Computed values

compound; space group; system; functional; result
orthorhombic ordered Hf₀.₇₅Zr₀.₂₅O₂; Pmm2; N(O) (site 3 of 6), doped with 12.5% nitrogen; GGA-PBEsol; "lattice constant a 3.571 angstrom; unit cell dimension b 7.310 angstrom; unit-cell parameter c 5.106 angstrom; average distance from the dopant site to its 2 nearest neighbors 2.103 angstrom; relative change in volume per atom 1.085 %"
rhombohedral Al₃GaO₈Zn₂; R3̄m; -; GGA-PBE; cell volume per atom 10.0 Å³ per atom
1T-Se₂Sn; P3̄m1; free-standing 2D crystal, 2-layer stack; HSEsol; ionization potential (IP) 6.50 eV
tetragonal Al₈Co₄Ni₂PtRh; I4/mmm; -; MACE-MPA-0 (machine-learned potential); cell volume per atom 12.3 Å³ per atom
Fe₃Sn; -; (0001) thin film, slab thickness of about 8 Å; WC; "N(E) within ~0.2 eV of E_F 0.714 states/eV per atom; near-E_F spin polarization -25.95 %; largest single-site spin moment (m_max) 2.370 μB"
tetragonal IrLaP; I4₁md; (110) facet, 5.8-Å-thick slab; PET-OMat-S (machine-learned potential); specific surface energy 1.03 J m-2
trigonal MnTe₂Zn; P3̄m1; (101̄0) facet, 14.2-Å-thick slab; MACE-MPA-0 (machine-learned potential); specific surface energy 0.19 J m-2
orthorhombic ordered Sn₀.₅Ge₀.₅Se; Pmc2₁; -; rev-vdW-DF2; calculated band gap 0.60 eV